DFT results

crystal; system; method; remark; harmonic ν(O-H) [cm-1]; O-H bond length [Å]; Bader net charge on hydrogen [e]
interstitial H in amorphous InGaZnO4 (cooling rate of 3 × 10¹² K/s); net charge -1, hydroxide with Ga–O = 1.93 Å, In–O = 2.25 Å, Zn–O = 2.27 Å, shortest noncovalent H···O distance 1.67 Å; r2SCAN; "a learned potential made the glass; this method's wavenumbers just missed their lab check"; 2719; 1.018; 0.62